Relaxed structures from a DFT study of Ti on Si's site at the perfect 60° dislocation in Si (Fd-3m)

They can include metastable forms and reference structures, such as a clean host or a free molecule. Learned potentials proposed many of the starting structures, and made any amorphous part.

The defect in the dipole's cell (Si575Ti), relaxed in r2SCAN:
576
Lattice="18.2425 -18.9558 -1.0481 21.6862 18.9558 0.6063 0 0 15.3992" pbc="T T T"
Si 23.992 -0.362 -0.243
Si 17.634 -2.759 -0.067
Si 19.813 -16.193 0.012
Si 22.102 -15.396 0.023
Si 20.06 -6.709 0.045
Si 22.275 -5.903 0.041
Si 15.484 -3.598 0.003
Si 22.133 -3.533 -0.045
Si 24.352 -2.714 -0.038
Si 15.455 -15.431 0.065
Si 15.621 -13.082 0.134
Si 22.27 -13.026 0.07
Si 24.546 -12.262 0.109
Si 17.83 -12.246 0.087
Si 17.888 -9.886 0.104
Si 24.597 -9.865 0.104
Si 20.101 -9.075 0.078
Si 13.5 -6.839 0.143
Si 26.849 -6.632 0.112
Si 15.642 -5.952 0.084
Si 11.303 -3.181 0.14
Si 13.532 -9.159 0.175
Si 26.856 -9.064 0.161
Si 29.119 -5.779 0.184
Si 29.203 -3.337 0.191
Si 11.334 -9.895 0.341
Si 10.897 -0.932 0.329
Si 31.633 -2.639 0.41
Si 9.131 -6.147 0.479
Si 38.79 -0.417 0.52
Si 32.246 -0.312 0.52
Si 34.518 0.39 0.549
Si 6.917 -6.789 0.598
Si 9.148 -3.86 0.585
Si 34.918 2.728 0.731
Si 4.995 -2.742 0.756
Si 30.775 3.825 0.926
Si 33.009 6.751 0.884
Si 5.435 -0.406 0.971
Si 7.711 0.312 1.039
Si 1.141 0.42 0.976
Si 30.793 6.115 1.007
Si 8.397 2.623 1.132
Si 28.6 9.858 1.131
Si 28.637 3.087 1.293
Si 10.84 3.291 1.337
Si 10.839 5.746 1.292
Si 26.448 6.796 1.294
Si 13.089 9.062 1.313
Si 26.404 9.121 1.284
Si 24.304 13.077 1.346
Si 29.195 0.871 1.437
Si 17.675 5.914 1.424
Si 24.289 5.962 1.376
Si 13.092 6.636 1.354
Si 19.885 6.715 1.418
Si 19.836 9.078 1.395
Si 15.345 9.862 1.373
Si 22.045 9.889 1.368
Si 22.097 12.247 1.394
Si 15.398 12.256 1.379
Si 17.67 13.024 1.416
Si 24.46 15.428 1.42
Si 15.623 2.726 1.485
Si 22.309 2.752 1.518
Si 17.83 3.549 1.5
Si 24.44 3.617 1.456
Si 17.839 15.392 1.472
Si 20.122 16.196 1.48
Si 13.982 -0.457 1.669
Si 20.593 -0.4 1.69
Si 16.121 0.39 1.652
Si 22.79 0.416 1.669
Si 27.228 -0.274 1.761
Si 18.743 -15.394 1.947
Si 18.77 -3.559 1.872
Si 25.566 -3.486 1.919
Si 14.382 -2.808 1.922
Si 20.957 -2.75 1.856
Si 16.502 -16.232 1.972
Si 18.92 -13.034 2.002
Si 21.161 -12.231 1.995
Si 21.219 -9.863 2.003
Si 16.797 -9.093 2.036
Si 23.459 -9.07 2.018
Si 16.745 -6.739 2.009
Si 23.428 -6.688 1.979
Si 18.93 -5.92 1.962
Si 25.666 -5.872 2.017
Si 12.37 -3.909 2.044
Si 27.815 -2.604 1.993
Si 14.575 -12.258 2.072
Si 14.613 -9.922 2.096
Si 27.975 -9.916 2.108
Si 30.243 -6.622 2.146
Si 12.438 -6.191 2.121
Si 10.236 -9.167 2.304
Si 32.536 -5.893 2.263
Si 32.689 -3.514 2.335
Si 10.233 -6.866 2.365
Si 35.018 -2.763 2.373
Si 31.299 0.685 2.432
Si 5.87 -5.963 2.547
Si 8.13 -2.951 2.546
Si 35.515 -0.432 2.469
Si 37.777 0.383 2.472
Si 5.943 -3.635 2.647
Si 33.97 3.62 2.69
Si 10.85 -0.899 2.774
Si 31.772 2.951 2.794
Si 34.057 5.948 2.782
Si 2.186 -0.388 2.903
Si 4.476 0.411 2.939
Si 8.572 -0.668 2.959
Si 4.947 2.748 2.996
Si 29.709 6.829 2.976
Si 29.696 9.131 3.034
Si 7.295 3.469 3.059
Si 7.416 5.862 3.091
Si 27.544 6.043 3.213
Si 9.706 6.602 3.193
Si 11.966 9.899 3.222
Si 25.313 9.933 3.204
Si 25.349 12.262 3.249
Si 12.147 2.624 3.316
Si 27.643 3.716 3.31
Si 14.283 5.878 3.299
Si 21.006 5.922 3.345
Si 16.517 6.693 3.335
Si 23.185 6.746 3.3
Si 16.482 9.072 3.307
Si 23.134 9.098 3.285
Si 18.719 9.864 3.32
Si 18.776 12.232 3.338
Si 21.014 13.041 3.328
Si 18.991 2.75 3.445
Si 25.55 2.812 3.379
Si 14.393 3.495 3.374
Si 21.171 3.561 3.422
Si 21.192 15.4 3.394
Si 23.435 16.232 3.372
Si 12.695 0.306 3.497
Si 17.244 -0.419 3.611
Si 19.414 0.406 3.591
Si 23.924 -0.387 3.656
Si 26.079 0.501 3.663
Si 15.497 -3.599 3.847
Si 22.125 -3.547 3.802
Si 17.645 -2.763 3.787
Si 24.343 -2.731 3.819
Si 19.81 -16.19 3.864
Si 15.468 -15.428 3.916
Si 22.095 -15.389 3.873
Si 22.265 -13.023 3.92
Si 17.838 -12.247 3.939
Si 20.102 -9.079 3.928
Si 20.056 -6.713 3.892
Si 15.646 -5.954 3.939
Si 22.27 -5.914 3.891
Si 11.227 -2.999 3.854
Si 15.628 -13.073 3.979
Si 24.541 -12.26 3.956
Si 17.889 -9.886 3.955
Si 24.592 -9.866 3.953
Si 26.85 -9.068 4.012
Si 13.517 -6.87 4.048
Si 26.847 -6.641 3.966
Si 29.099 -5.752 4.032
Si 29.112 -3.296 3.993
Si 13.544 -9.181 4.055
Si 11.338 -9.903 4.198
Si 31.542 -2.644 4.226
Si 9.141 -6.097 4.318
Si 32.149 -0.325 4.336
Si 6.926 -6.753 4.443
Si 9.142 -3.798 4.41
Si 38.808 -0.425 4.386
Si 34.457 0.405 4.38
Si 5.02 -2.745 4.622
Si 34.93 2.739 4.585
Si 33.013 6.745 4.742
Si 1.133 0.424 4.828
Si 30.804 3.791 4.786
Si 5.533 -0.419 4.862
Si 30.798 6.089 4.864
Si 7.88 0.29 4.976
Si 8.429 2.628 4.993
Si 28.6 9.895 4.981
Si 10.845 5.75 5.147
Si 26.42 6.863 5.1
Si 26.393 9.174 5.109
Si 10.855 3.299 5.196
Si 24.29 5.955 5.214
Si 13.096 6.636 5.207
Si 13.091 9.061 5.168
Si 19.834 9.079 5.244
Si 15.349 9.853 5.229
Si 22.042 9.899 5.212
Si 15.403 12.242 5.24
Si 22.097 12.256 5.243
Si 24.309 13.076 5.197
Si 15.607 2.725 5.33
Si 28.71 2.983 5.273
Si 17.818 3.543 5.346
Si 24.439 3.598 5.292
Si 17.669 5.911 5.272
Si 19.879 6.712 5.265
Si 17.674 13.014 5.272
Si 17.853 15.379 5.336
Si 24.475 15.429 5.279
Si 20.128 16.19 5.336
Si 22.294 2.76 5.358
Si 13.855 -0.501 5.489
Si 20.552 -0.409 5.539
Si 16.024 0.379 5.483
Si 22.712 0.418 5.525
Si 27.26 -0.312 5.648
Si 18.77 -3.568 5.725
Si 20.953 -2.755 5.707
Si 16.501 -16.229 5.829
Si 18.744 -15.398 5.805
Si 21.16 -12.236 5.85
Si 23.42 -6.699 5.832
Si 18.934 -5.926 5.814
Si 12.299 -3.738 5.808
Si 25.55 -3.5 5.785
Si 14.386 -2.81 5.76
Si 18.919 -13.037 5.858
Si 14.589 -12.274 5.929
Si 21.215 -9.867 5.856
Si 16.8 -9.093 5.888
Si 23.455 -9.079 5.871
Si 16.75 -6.738 5.861
Si 12.392 -6.063 5.938
Si 25.656 -5.883 5.87
Si 27.796 -2.629 5.858
Si 14.628 -9.948 5.957
Si 27.974 -9.912 5.958
Si 30.234 -6.607 5.989
Si 10.24 -9.144 6.146
Si 32.527 -5.879 6.104
Si 10.225 -6.841 6.205
Si 32.654 -3.493 6.156
Si 34.998 -2.759 6.21
Si 35.485 -0.425 6.3
Si 37.761 0.387 6.315
Si 31.376 0.657 6.296
Si 5.887 -5.955 6.407
Si 8.193 -2.949 6.42
Si 29.092 0.9 6.39
Si 5.989 -3.624 6.513
Si 33.994 3.626 6.552
Si 34.068 5.952 6.638
Si 2.163 -0.387 6.742
Si 31.806 2.946 6.657
Si 4.435 0.421 6.753
Si 4.942 2.753 6.839
Si 29.703 6.854 6.812
Si 8.775 -0.724 6.916
Si 7.293 3.483 6.9
Si 7.414 5.871 6.937
Si 29.7 9.153 6.874
Si 27.494 6.186 7.026
Si 9.705 6.608 7.043
Si 27.565 3.903 7.073
Si 23.177 6.761 7.13
Si 23.133 9.109 7.125
Si 11.963 9.911 7.07
Si 25.317 9.937 7.058
Si 25.361 12.268 7.102
Si 12.152 2.593 7.176
Si 25.549 2.813 7.212
Si 14.393 3.483 7.23
Si 14.282 5.869 7.153
Si 21.003 5.925 7.192
Si 16.517 6.685 7.189
Si 16.483 9.065 7.161
Si 18.72 9.859 7.173
Si 18.776 12.227 7.194
Si 21.012 13.036 7.183
Si 23.424 16.229 7.219
Si 18.982 2.75 7.289
Si 21.159 3.563 7.266
Si 21.187 15.395 7.25
Si 17.225 -0.417 7.436
Si 12.762 0.279 7.421
Si 19.399 0.405 7.437
Si 23.82 -0.392 7.49
Si 25.953 0.46 7.46
Si 17.634 -2.759 7.632
Si 19.811 -16.196 7.721
Si 22.099 -15.398 7.728
Si 20.051 -6.719 7.747
Si 22.263 -5.919 7.743
Si 15.485 -3.597 7.703
Si 22.112 -3.553 7.656
Si 24.319 -2.728 7.67
Si 15.464 -15.435 7.78
Si 15.624 -13.084 7.843
Si 22.267 -13.029 7.773
Si 24.543 -12.266 7.811
Si 17.831 -12.25 7.793
Si 17.885 -9.89 7.808
Si 24.593 -9.87 7.806
Si 20.097 -9.083 7.781
Si 13.502 -6.833 7.845
Si 26.846 -6.642 7.817
Si 15.644 -5.95 7.785
Si 11.305 -3.179 7.842
Si 13.538 -9.152 7.876
Si 26.849 -9.069 7.864
Si 29.097 -5.75 7.889
Si 29.098 -3.293 7.852
Si 11.338 -9.882 8.043
Si 10.901 -0.93 8.027
Si 31.54 -2.64 8.072
Si 9.133 -6.142 8.182
Si 38.782 -0.419 8.247
Si 32.208 -0.334 8.216
Si 6.918 -6.783 8.303
Si 9.15 -3.856 8.287
Si 34.485 0.392 8.252
Si 34.929 2.728 8.448
Si 4.997 -2.743 8.457
Si 30.781 3.845 8.609
Si 33.016 6.768 8.585
Si 5.438 -0.407 8.671
Si 7.713 0.311 8.738
Si 1.137 0.416 8.691
Si 30.801 6.13 8.701
Si 29.03 0.945 8.844
Si 8.398 2.623 8.832
Si 28.597 9.866 8.839
Si 28.609 3.197 8.989
Si 10.841 3.29 9.037
Si 10.84 5.745 8.991
Si 24.265 5.985 9.049
Si 26.404 6.869 8.976
Si 13.089 9.062 9.012
Si 26.384 9.175 8.977
Si 24.307 13.073 9.046
Si 24.4 3.645 9.085
Si 17.676 5.913 9.125
Si 13.093 6.635 9.054
Si 19.885 6.714 9.117
Si 19.838 9.077 9.095
Si 15.346 9.861 9.077
Si 22.047 9.888 9.066
Si 22.099 12.246 9.094
Si 15.395 12.255 9.086
Si 17.668 13.023 9.121
Si 24.464 15.424 9.121
Si 15.623 2.725 9.187
Si 22.28 2.76 9.202
Si 17.83 3.547 9.202
Si 17.834 15.391 9.185
Si 20.118 16.194 9.188
Si 13.984 -0.457 9.372
Si 20.546 -0.404 9.411
Si 27.164 -0.262 9.415
Si 16.124 0.389 9.357
Si 22.72 0.422 9.409
Si 18.763 -3.565 9.575
Si 25.552 -3.483 9.629
Si 14.383 -2.809 9.624
Si 20.947 -2.751 9.559
Si 16.493 -16.237 9.69
Si 18.737 -15.398 9.657
Si 18.916 -13.038 9.708
Si 21.158 -12.235 9.699
Si 21.216 -9.866 9.706
Si 16.788 -9.1 9.739
Si 23.456 -9.074 9.72
Si 16.739 -6.746 9.712
Si 23.424 -6.692 9.681
Si 18.924 -5.926 9.665
Si 25.658 -5.871 9.716
Si 12.371 -3.908 9.746
Si 27.782 -2.578 9.709
Si 14.556 -12.27 9.775
Si 14.602 -9.933 9.799
Si 27.975 -9.918 9.807
Si 30.235 -6.618 9.835
Si 12.439 -6.191 9.823
Si 10.235 -9.165 10.006
Si 32.521 -5.875 9.957
Si 32.634 -3.486 10.012
Si 31.12 0.681 10.031
Si 10.234 -6.864 10.069
Si 34.979 -2.757 10.067
Si 8.132 -2.95 10.247
Si 35.44 -0.421 10.198
Si 37.729 0.383 10.187
Si 5.87 -5.961 10.251
Si 5.945 -3.634 10.349
Si 33.923 3.598 10.389
Si 10.853 -0.898 10.474
Si 31.718 2.903 10.472
Si 34.034 5.927 10.482
Si 2.192 -0.393 10.607
Si 4.481 0.409 10.641
Si 8.574 -0.667 10.659
Si 4.95 2.747 10.697
Si 29.707 6.824 10.676
Si 29.701 9.128 10.738
Si 7.297 3.468 10.76
Si 7.417 5.861 10.792
Si 27.507 6.148 10.883
Si 9.707 6.601 10.893
Si 11.964 9.904 10.918
Si 25.31 9.939 10.92
Si 12.149 2.625 11.017
Si 25.484 2.894 11.001
Si 27.555 3.855 10.951
Si 14.286 5.878 11
Si 21.004 5.924 11.048
Si 16.52 6.692 11.038
Si 23.183 6.747 10.998
Si 16.484 9.071 11.008
Si 23.133 9.097 10.985
Si 18.722 9.862 11.022
Si 18.778 12.229 11.039
Si 25.348 12.265 10.958
Si 21.017 13.035 11.031
Si 18.992 2.75 11.148
Si 14.396 3.495 11.076
Si 21.172 3.566 11.125
Si 21.195 15.395 11.096
Si 23.438 16.225 11.074
Si 12.696 0.306 11.198
Si 17.236 -0.423 11.326
Si 19.403 0.405 11.316
Si 26.052 0.626 11.283
Si 23.936 -0.353 11.365
Si 15.491 -3.61 11.55
Si 22.124 -3.534 11.507
Si 17.639 -2.77 11.491
Si 24.34 -2.704 11.516
Si 19.814 -16.192 11.565
Si 15.425 -15.437 11.621
Si 22.098 -15.39 11.573
Si 22.267 -13.023 11.62
Si 17.823 -12.253 11.641
Si 20.098 -9.079 11.629
Si 20.057 -6.711 11.594
Si 15.633 -5.97 11.641
Si 22.272 -5.906 11.592
Si 11.227 -2.999 11.555
Si 15.609 -13.084 11.681
Si 24.542 -12.261 11.657
Si 17.884 -9.891 11.656
Si 24.593 -9.867 11.653
Si 26.849 -9.07 11.71
Si 13.503 -6.896 11.75
Si 26.847 -6.644 11.66
Si 29.093 -5.758 11.726
Si 29.091 -3.309 11.697
Si 13.514 -9.215 11.756
Si 11.304 -9.959 11.897
Si 31.496 -2.624 11.918
Si 9.14 -6.097 12.019
Si 6.926 -6.756 12.145
Si 9.142 -3.798 12.112
Si 38.799 -0.425 12.079
Si 31.903 -0.266 12.08
Si 34.301 0.412 12.09
Si 5.021 -2.745 12.322
Si 34.872 2.723 12.292
Si 32.947 6.671 12.439
Si 1.129 0.423 12.523
Si 30.652 3.613 12.471
Si 5.539 -0.419 12.561
Si 30.728 5.955 12.553
Si 7.884 0.291 12.676
Si 8.432 2.629 12.693
Si 28.601 9.891 12.683
Si 28.476 2.843 12.82
Si 10.847 5.751 12.846
Si 26.424 6.862 12.828
Si 26.394 9.173 12.828
Si 10.857 3.299 12.896
Si 24.288 5.966 12.919
Si 13.098 6.638 12.905
Si 13.091 9.063 12.862
Si 19.837 9.076 12.947
Si 15.347 9.862 12.925
Si 22.047 9.889 12.919
Si 22.1 12.247 12.946
Si 15.399 12.254 12.93
Si 24.311 13.07 12.908
Si 15.612 2.725 13.034
Si 24.444 3.617 12.985
Si 17.673 5.91 12.976
Si 19.884 6.711 12.972
Si 17.672 13.019 12.966
Si 17.84 15.384 13.022
Si 24.478 15.424 12.983
Si 20.12 16.189 13.029
Si 27.61 0.585 13.085
Si 22.305 2.769 13.062
Si 17.826 3.542 13.053
Si 13.85 -0.504 13.193
Si 16.018 0.377 13.19
Si 22.751 0.432 13.244
Si 20.582 -0.402 13.255
Si 18.771 -3.568 13.428
Si 20.955 -2.751 13.411
Si 16.493 -16.23 13.518
Si 18.738 -15.397 13.498
Si 21.161 -12.232 13.548
Si 23.432 -6.684 13.531
Si 18.93 -5.929 13.514
Si 12.297 -3.743 13.508
Si 25.564 -3.469 13.47
Si 14.383 -2.814 13.46
Si 27.802 -2.58 13.544
Si 18.918 -13.036 13.553
Si 14.543 -12.31 13.627
Si 21.22 -9.862 13.554
Si 16.783 -9.109 13.586
Si 23.461 -9.069 13.569
Si 16.744 -6.75 13.561
Si 12.387 -6.07 13.637
Si 25.671 -5.861 13.559
Si 14.606 -9.977 13.656
Si 27.977 -9.911 13.655
Si 30.244 -6.611 13.672
Si 10.235 -9.158 13.842
Si 32.53 -5.867 13.798
Si 32.654 -3.476 13.835
Si 10.223 -6.853 13.903
Si 34.996 -2.751 13.9
Si 35.449 -0.412 13.965
Si 37.74 0.388 13.995
Si 5.886 -5.955 14.106
Si 8.191 -2.949 14.12
Si 5.987 -3.625 14.213
Si 30.984 0.548 14.154
Si 33.865 3.545 14.25
Si 34.013 5.885 14.334
Si 2.168 -0.387 14.433
Si 4.439 0.421 14.448
Si 31.646 2.816 14.375
Si 4.947 2.753 14.537
Si 29.711 6.824 14.502
Si 8.773 -0.724 14.617
Si 7.296 3.484 14.599
Si 7.416 5.872 14.636
Si 29.701 9.129 14.568
Si 27.527 6.111 14.726
Si 9.707 6.609 14.741
Si 27.601 3.812 14.759
Si 23.14 9.098 14.836
Si 11.967 9.908 14.767
Si 25.325 9.922 14.779
Si 25.364 12.257 14.813
Ti 28.794 -0.702 14.861
Si 12.151 2.593 14.876
Si 25.542 2.852 14.94
Si 14.392 3.484 14.929
Si 14.282 5.87 14.852
Si 21.012 5.923 14.9
Si 16.516 6.688 14.888
Si 23.192 6.747 14.851
Si 16.481 9.068 14.857
Si 18.718 9.861 14.871
Si 18.774 12.228 14.888
Si 21.011 13.034 14.88
Si 21.185 15.393 14.942
Si 23.422 16.231 14.915
Si 18.998 2.752 14.996
Si 21.18 3.563 14.979
Si 17.232 -0.417 15.137
Si 12.756 0.278 15.121
Si 19.41 0.405 15.139
Si 26.152 0.553 15.086
